Simulation summary

## Sc-Au-Al compound Sc3AuAl2 in No. 123
PET-OMat-S (machine-learned potential) results
bulk modulus: 81 GPa

## Cs2NaLaBr2Cl4 in No. 139
LDA results
hole mass (harmonic mean over directions): 1.511 m_e

## Sc-Ir-Co-In compound ScIrCoIn in No. 216, (110) slab, film thickness 8.9 Å
OFR2 results
work function: 4.2 eV

## MgMnHfSe4 in Imma, Ag substituting for Mn, 1 in 4
PBEsol+DMFT results
largest lasting moment of a d shell in the paramagnet: 4.765 μB
largest instantaneous moment of a d shell: 4.790 μB